[LDA] CuIn2PSe2 (I-4m2): theoretical band gap = 0.0 eV
[HSE06] 2H graphite (C), under uniaxial strain of +0.75% in the [1-100] direction: theoretical band gap = 0.0 eV; vs lab value: unstrained C (graphite, P63/mmc): band gap 0.0 eV (0 K)
[PBEsol] HfNi4ScSi2 (Amm2): theoretical band gap = 0.0 eV
[HSE06] ordered Al4.5Ga1.5N (P-3m1): theoretical band gap = 0.0 eV
[mBJ] BCuHgTe4Zn (I-4): theoretical band gap = 0.8 eV
[HSE06] B4InN5 (Imm2): theoretical band gap = 3.1 eV
[DD-RSH-CAM] As4Mg2SiSn (I-4), under biaxial strain of -2% in the (100) plane: theoretical band gap = 1.9 eV
[HSE06] MgSb4Sr4Zn (Cm), under biaxial strain of -0.75% in the (001) plane: theoretical band gap = 1.2 eV
[WC] Hf2Sn (I4/mmm), under biaxial strain of +3% in the (001) plane: theoretical band gap = 0.0 eV
[r2SCAN] Cs2O4U (I4/mmm), +2.25% (001) biaxial strain, out-of-plane dimension fixed: theoretical band gap = 2.0 eV
[SCAN+rVV10] Ag5AsSc (P4/mmm), cell parameters taken from ScPd5As: theoretical band gap = 0.0 eV
[TASK] BiF5N2 (Immm), cell parameters taken from SbN2F5: theoretical band gap = 3.6 eV
[HSE06] CoPt (P4/nmm): theoretical band gap = 0.0 eV; vs lab value: CoPt (phase not stated): band gap 0 eV (metallic, no gap)
[HSE06] URuGa5 (P4/mmm), +2.4% shear strain between [110] and [001] (remark: not the ground state): theoretical band gap = 0.0 eV
[PBEsol] Co4FeMn2Ni5 (Pmm2), under biaxial strain of +1.5% in the (001) plane: theoretical band gap = 0.0 eV
[r2SCAN+rVV10] MoS2Se2Ta (P-6m2), under biaxial strain of -0.8% in the (0001) plane: theoretical band gap = 0.0 eV
[r2SCAN+rVV10] Au2LaPt (C2/c), external pressure of 4.5 GPa: theoretical band gap = 0.0 eV
[HSE06] CuSe2Y (C2/m): theoretical band gap = 2.1 eV
[SG4] AlLa4Zn2 (R-3m): theoretical band gap = 0.0 eV
[HSE06] AsCsCu (C2/m), -1.5% (100) biaxial strain, out-of-plane dimension fixed: theoretical band gap = 0.0 eV
[HSE06] La2Rh (R-3m): theoretical band gap = 0.0 eV
[HSE06] Cl6SiSr (Fm-3m): theoretical band gap = 4.1 eV
[r2SCAN] C2NiSc (P4/nmm): theoretical band gap = 0.0 eV
[HSE06] Bi2CdO6 (C2/m): theoretical band gap = 0.0 eV